Compound; Symmetry; System; Method; Result; lab value
CdHg2Zn2Te5; No. 8; (010) facet, 6.6 Å thick film; LDA; calculated direct band gap 1.204 eV; -
ZrAsPS6; No. 6; -; r²SCAN; "Γ-point frequency of the computational cell's topmost phonon branch 633.6 1/cm; mixing enthalpy with respect to P42/m ZrP2S6 and P42/m ZrAs2S6 1.638 meV atom⁻¹"; -
AlGaCl6; -; sheet; PBE; ionisation energy 7.9 eV; -
Y2Sc2Si3; No. 187; -; PBEsol; ΔE_f -0.4 eV atom⁻¹; -
Nb2CN; Pmmn; (001) surface, 6.3 Å film; PET-OMAD-S (machine-learned potential); surface energy per unit area 2.0 J/m2; -
Ta2NbC3; No. 139; (001) facet, 6.7 Å thick film; PET-MAD-S 1.6 (machine-learned potential); surface energy per unit area 1.5 J/m2; -
Ni; -; (001) facet, 15.8 Å thick film; PET-OMat-S (machine-learned potential); surface energy per unit area 2.4 J/m2; Ni (Fm-3m): mean surface energy = 2.385 J/m² (high temperature, printed temperature unit doubtful)
Ti2PtNiSi2; No. 11; -; PBE; D(E) averaged from about 0.4 eV below to about 0.4 eV above E_F 0.507 states/eV per atom; -